We ran r2SCAN+rVV10 on a lone N ad-atom on Zn(0001) and found that its nearest-neighbor Zn distance at the lowest-energy site is 1.86 Å, its zad − z_top(clean) at the lowest-energy site is 1.35 Å, its q_Bader at the most stable adsorption site is -1.32 e, its absolute Hirshfeld spin moment of the adatom at its most stable site is 0.00 μ_B and its energy in the hcp hollow less that in the fcc hollow is -0.300 eV.